Computed values

According to SevenNet-l3i5 (machine-learned potential), Sr₂PtNiO₆ (space group R3̄, no. 148) has a lowest zone-centre optic mode frequency (negative when imaginary) of 60.55 cm^-1.
According to PBEsol, NbRh₂Co (space group Ama2, no. 40) has a lowest zone-centre optic mode frequency (negative when imaginary) of 118.0 cm^-1.
According to PET-OMat-S (machine-learned potential), Y₃Co₂In₄ (space group P6̄, no. 174) has a lowest zone-centre optic mode frequency (negative when imaginary) of 81.31 cm^-1.
According to PET-MAD-S 1.6+D3(BJ) (machine-learned potential), AsCl3 (space group R-3) (at 4 GPa) has a lowest zone-centre optic mode frequency (negative when imaginary) of 81.28 cm^-1.
At the PET-OMat-S (machine-learned potential) level, ordered In₀.₆Al₀.₄P₀.₈As₀.₂ (space group Imm2, no. 44) shows a lowest zone-centre optic mode frequency (negative when imaginary) of 53.48 cm^-1.
At the r²SCAN level, hcp Hf (space group P63/mmc) shows a lowest zone-centre optic mode frequency (negative when imaginary) of 87.54 cm^-1.
According to MACE-MPA-0 (machine-learned potential), MnCu₂B₄ (space group Immm, no. 71) (remark: doubtful: it relaxed to a cell whose proportions differ from the given one's by over 8%) has a lowest zone-centre optic mode frequency (negative when imaginary) of 100.6 cm^-1.
According to SevenNet-0 (machine-learned potential), Ti₃Si₄C₇ (space group R3m, no. 160) has a lowest zone-centre optic mode frequency (negative when imaginary) of 45.21 cm^-1.
According to MACE-MPA-0 (machine-learned potential), ordered Mg₀.₅Cd₀.₅Ni₂Ga (space group Cmmm, no. 65) has a lowest zone-centre optic mode frequency (negative when imaginary) of 74.23 cm^-1.
According to PET-MAD-S 1.6 (machine-learned potential), BaSnCl₄ (space group P4/mmm, no. 123) has a lowest zone-centre optic mode frequency (negative when imaginary) of -69.21 cm^-1.
According to PBEsol, Pb₃ZnSSe₃ (space group Cm, no. 8) has a lowest zone-centre optic mode frequency (negative when imaginary) of 34.65 cm^-1.
At the PET-OMAD-S (machine-learned potential) level, RbKHgSb (space group F-43m) shows a lowest zone-centre optic mode frequency (negative when imaginary) of 44.88 cm^-1.
According to rVV10, C₅H₄Br₂OS₂ (space group C2/c, no. 15) (pressure: 1 GPa) has a lowest zone-centre optic mode frequency (negative when imaginary) of 44.51 cm^-1.
At the PET-OMat-S (machine-learned potential) level, anti-CdCl2-type Cs2O (space group R-3m) shows a lowest zone-centre optic mode frequency (negative when imaginary) of 50.32 cm^-1.
According to GFN1-xTB (tight binding), Ag₂HgBr₂I₂ (space group P1, no. 1) has a lowest zone-centre optic mode frequency (negative when imaginary) of 37.63 cm^-1.
At the MACE-MPA-0 (machine-learned potential) level, FePtNi₁₄ (space group Amm2, no. 38) shows a lowest zone-centre optic mode frequency (negative when imaginary) of 89.97 cm^-1.
According to r²SCAN, InAl3NSb3 (space group Pmm2) has a lowest zone-centre optic mode frequency (negative when imaginary) of -82.75 cm^-1.
At the PET-OMat-S (machine-learned potential) level, NaFeF6 (space group R-3) shows a lowest zone-centre optic mode frequency (negative when imaginary) of -68.65 cm^-1.
According to MACE-MPA-0+D3(BJ) (machine-learned potential), C5H11NO2 (space group P21/c) (at 6 GPa) has a lowest zone-centre optic mode frequency (negative when imaginary) of 45.42 cm^-1.
According to PET-OMAD-S (machine-learned potential), Bi2YS4Cl (space group C2/m) has a lowest zone-centre optic mode frequency (negative when imaginary) of 36.97 cm^-1.
According to PBEsol, RaPbCl6 (space group R-3) has a lowest zone-centre optic mode frequency (negative when imaginary) of 33.33 cm^-1.
At the PET-OMat-S (machine-learned potential) level, SnPd₄In (space group Cmmm, no. 65) shows a lowest zone-centre optic mode frequency (negative when imaginary) of -41.80 cm^-1.
According to vdW-DF2, CF₄ (space group C2/c, no. 15) (pressure: 4 GPa) has a lowest zone-centre optic mode frequency (negative when imaginary) of 76.46 cm^-1.
According to r2SCAN+D3(BJ), C₆Cl₄O₂ (space group P2₁/c, no. 14) has a lowest zone-centre optic mode frequency (negative when imaginary) of 13.14 cm^-1.
At the MACE-MPA-0+D3(BJ) (machine-learned potential) level, In₂Al₄As₅Sb (space group P3m1, no. 156) shows a lowest zone-centre optic mode frequency (negative when imaginary) of 31.78 cm^-1.
At the LDA level, HfPdPb (space group F4̄3m, no. 216) shows a lowest zone-centre optic mode frequency (negative when imaginary) of 131.6 cm^-1.
According to Stillinger-Weber (force field), ordered Cd₀.₆₂₅Zn₀.₃₇₅Se₀.₇₅Te₀.₂₅ (space group R3m, no. 160) has a lowest zone-centre optic mode frequency (negative when imaginary) of 22.03 cm^-1.
According to HSE06, MgNbCu2 (space group Fm-3m) has a lowest zone-centre optic mode frequency (negative when imaginary) of 136.0 cm^-1.
At the PBEsol level, VNi2Al (space group P4/mmm) (+2% biaxial strain in the (001) plane, other dimensions held) shows a lowest zone-centre optic mode frequency (negative when imaginary) of 157.9 cm^-1.
According to PET-OMAD-S (machine-learned potential), In4Al2PSb5 (space group P3m1) has a lowest zone-centre optic mode frequency (negative when imaginary) of 23.27 cm^-1.
At the SevenNet-0 (machine-learned potential) level, Sn₃Sb (space group I4̄2d, no. 122) shows a lowest zone-centre optic mode frequency (negative when imaginary) of 24.39 cm^-1.
According to PBEsol, RbCl₃ (space group R3̄m, no. 166) has a lowest zone-centre optic mode frequency (negative when imaginary) of 50.80 cm^-1, an orientationally averaged electronic relative permittivity εr,∞ of 2.490, a static refractive index n(0) averaged over directions of 1.578 and a birefringence n∥ − n⊥ relative to the optic axis of 0.535.